{"formula": "B2H6/α-Al2O3(0001) adsorption system, bare surface", "case": "associative (non-dissociative) adsorption at 0.73 nm⁻²", "xc": "RPBE-D3//r²SCAN+rVV10", "remark": "not checked against measurements", "E_ads (negative for stable adsorption) [eV]": -0.61}
{"formula": "GaMe3 adsorbed on amorphous SiO2 with 4.1 OH per nm²", "case": "coverage 0.69 per nm², intact", "xc": "RPA@PBEsol//r²SCAN+rVV10", "remark": "not checked against measurements; one small patch, and a learned potential made the glass; the surface is metastable, as it has a lower form", "E_ads (negative for stable adsorption) [eV]": -0.55}